With DFT-r2SCAN, we obtain for SnV2Sb (Pmmm) (m/n superlattice, m = 1, n = 1) an average distance between Sb and its 6 nearest neighbours of 2.747 Å.